SevenNet-0 (machine-learned potential) gives hexagonal InAlSn4As2 in P-6m2 a volume per atom of 26.6 Å^3/atom.
MACE-MPA-0 (machine-learned potential) gives monoclinic Au7Zn in P2/m a volume per atom of 17.7 Å^3/atom.
revTPSS gives Ba2BiTaO6 in R-3 (+2% biaxial strain in the (0001) plane) a volume per atom of 16.3 Å^3/atom.
SCAN predicts that tetragonal In2GaAlP4 in P-4m2 has a volume per atom of 22.7 Å^3/atom.
PBE+U predicts that orthorhombic CsInVF5 in Imma has a volume per atom of 20.9 Å^3/atom.
MACE-MPA-0+D3(BJ) (machine-learned potential) predicts that trigonal ordered GaSe0.5S0.5 in P3m1 has a volume per atom of 23.4 Å^3/atom.
rigid-ion Morse (force field) predicts that Mg3ZnO4 in P-3m1 (P-3m1 order with 50% unlike pairs) has a volume per atom of 11.2 Å^3/atom.
CHGNet 0.3.0 (machine-learned potential) gives hexagonal Fe7Ge4 in P-6m2 a volume per atom of 12.9 Å^3/atom.